compound & case & functional & remark & nuclear quadrupole interaction constant C_Q(¹¹⁵In) [MHz] & EFG tensor asymmetry \\
\hline
amorphous ternary oxide containing indium and zinc in a mole ratio of 1 to 3 & In atom (with a share of the trapped electrons; neighbours O at 2.20, 2.21, 2.32 and 2.32 Å; nearest metal Zn at 2.87 Å; 1.9 Å from the defect) at an O vacancy (charge 0; the missing O was bonded to 1 In and 3 Zn; nearest metals Zn at 1.7 Å, In at 1.9 Å, Zn at 1.9 Å, Zn at 2.2 Å and Zn at 3.0 Å) & r2SCAN & such values missed their lab check, which had only other elements; a learned potential made the glass; it may ionize in a larger cell & -208 & 0.78 \\
amorphous InGaZnO$_{4}$ quenched at 270 K/ps & In atom (bonded to 6 O; 2.70 Å from the defect) at interstitial H (charge +1; as a hydroxyl; nearest metals In at 2.5 Å, Zn at 2.5 Å, Zn at 2.7 Å, Zn at 2.7 Å and In at 2.7 Å) & r2SCAN & such values missed their lab check, which had only other elements; a learned potential made the glass & -197 & 0.61 \\
amorphous indium gallium zinc oxide with an atomic ratio of In:Ga:Zn = 2:1:1 & In atom (bonded to 6 O at 2.08 to 2.24 Å), pristine, quenched model 1 & r2SCAN & such values missed their lab check, which had only other elements; a learned potential made the glass & 204 & 0.88 \\
amorphous indium gallium zinc oxide with an atomic ratio of In:Ga:Zn = 10:1:1 & In atom (bonded to 5 O; 3.67 Å from the defect) at an O vacancy holding two H (charge +2; as one H on metal and a hydroxyl; the missing O was bonded to 2 In, 1 Ga and 1 Zn; nearest metals In at 2.1 Å, Zn at 2.2 Å, In at 2.2 Å, Ga at 2.4 Å and Ga at 3.7 Å) & r2SCAN & such values missed their lab check, which had only other elements; a learned potential made the glass; the sign means little, as η is near 1 & 165 & 0.97 \\